Calculated properties

Q: What does r2SCAN give for the (100) surface of As1 Cd1 Sb1 [Pna2<sub>1</sub>]?
A: The surface energy is 0.27 J/m2.

Q: What does r2SCAN give for the (311) surface of neodymium zirconium chromium boride NdZrCrB<sub>6</sub> [Pbam]?
A: The surface energy is 2.53 J/m2.

Q: What does r2SCAN give for the (0001) surface of rubidium platinum sulfide Rb<sub>4</sub>Pt<sub>3</sub>S<sub>5</sub> [R3c]?
A: The surface energy is 0.15 J/m2.

Task: estimate the r2SCAN result for the (21-1) surface of As2 Cd3 Hg1 P3 Sb3 [P1] (remark: may be polar).
Answer: surface energy 0.51 J/m2

Q: What does r2SCAN give for the (114) surface of Ta3Tc [P4/mmm]?
A: The surface energy is 3.19 J/m2.

Task: estimate the r2SCAN result for the (110) surface of tantalum chromium iron antimonide Ta<sub>7</sub>CrFe<sub>8</sub>Sb<sub>8</sub> [F-43m].
Answer: surface energy 1.93 J/m2

Q: What does r2SCAN give for the (001) surface of As2 Cl1 Cs2 Zn2 [I4/mmm]?
A: The surface energy is 0.30 J/m2.

Task: estimate the r2SCAN result for the (103) surface of Y4Co3Ga16 [P4/mmm] (no spin).
Answer: surface energy 1.32 J/m2

Task: estimate the r2SCAN result for the (2-1-13) surface of HfGeBr6 [R3].
Answer: surface energy 0.09 J/m2

Q: What does r2SCAN give for the (011) surface of magnesium rhenium silicide Mg<sub>2</sub>Re<sub>4</sub>Si<sub>5</sub> [Ibam]?
A: The surface energy is 1.78 J/m2.

Q: What does r2SCAN give for the (11-1) surface of gallium niobium oxide Ga<sub>2</sub>Nb<sub>4</sub>O<sub>13</sub> [C2/m]?
A: The surface energy is 0.91 J/m2.

Task: estimate the r2SCAN+rVV10 result for the (211) surface of B1 F7 S1 [I-4] (remark: perhaps lowered by a distortion).
Answer: surface energy 0.09 J/m2

Task: estimate the r2SCAN result for the (11-20) surface of yttrium indium boride Y<sub>2</sub>InB<sub>2</sub> [P-6m2].
Answer: surface energy 1.15 J/m2

Task: estimate the r2SCAN result for the (310) surface of cubic perovskite SrGeO<sub>3</sub>.
Answer: surface energy 1.24 J/m2

Q: What does r2SCAN give for the (201) surface of AgScS2 [Pnma]?
A: The surface energy is 0.65 J/m2.

Q: What does r2SCAN+rVV10 give for the (101) surface of silver magnesium telluride Ag<sub>2</sub>MgTe<sub>2</sub> [P4<sub>2</sub>/nmc] (remark: perhaps lowered by a distortion)?
A: The surface energy is 0.33 J/m2.

Q: What does r2SCAN give for the (10-10) surface of K3 Sb10 Sn6 Tl1 Zn7 [R3c] (remark: may be polar)?
A: The surface energy is 0.40 J/m2.

Task: estimate the r2SCAN+rVV10 result for the (0001) surface of Bi2 I3 P1 Te3 [P31m].
Answer: surface energy 0.14 J/m2

Task: estimate the PBEsol result for the (0001) surface of LiAl3 [R-3m].
Answer: surface energy 0.84 J/m2

Q: What does r2SCAN give for the (103) surface of barium rhodium antimonide BaRh<sub>2</sub>Sb<sub>2</sub> [I4/mmm]?
A: The surface energy is 0.61 J/m2.

Q: What does r2SCAN give for the (120) surface of Al2 As4 Mg1 Si1 [Pmn2<sub>1</sub>]?
A: The surface energy is 0.72 J/m2.

Q: What does r2SCAN give for the (001) surface of B4 K6 Nb3 O24 Ta3 [Pm] (alternative termination)?
A: The surface energy is 0.92 J/m2.

Task: estimate the r2SCAN+rVV10 result for the (301) surface of Cs2SnTe4 [Pnma].
Answer: surface energy 0.32 J/m2

Q: What does r2SCAN give for the (011) surface of Mn5Pt7 [Pmmm]?
A: The surface energy is 2.05 J/m2.

Task: estimate the r2SCAN result for the (010) surface of Ga1 O12 Sb1 Sc1 Ta1 Ti2 [Cm].
Answer: surface energy 0.92 J/m2

Task: estimate the r2SCAN result for the (113) surface of sodium cadmium tin oxide Na<sub>2</sub>Cd<sub>3</sub>SnO<sub>6</sub> [Fddd].
Answer: surface energy 0.82 J/m2

Task: estimate the r2SCAN+rVV10 result for the (111) surface of perovskite-type YRh3B [Pm-3m].
Answer: surface energy 2.52 J/m2

Q: What does r2SCAN give for the (110) surface of AuCu3-type LaSn<sub>3</sub>?
A: The surface energy is 0.65 J/m2.

Task: estimate the r2SCAN+rVV10 result for the (310) surface of S1 Te8 [C2].
Answer: surface energy 0.26 J/m2

Q: What does r2SCAN give for the (3-1-21) surface of thallium barium niobium oxide TlBa<sub>2</sub>NbO<sub>6</sub> [R-3]?
A: The surface energy is 1.05 J/m2.

Task: estimate the r2SCAN result for the (211) surface of Al2GeTe [I-42d].
Answer: surface energy 0.74 J/m2

Q: What does r2SCAN give for the (10-1) surface of double perovskite Sr<sub>2</sub>InSbO<sub>6</sub>?
A: The surface energy is 1.39 J/m2.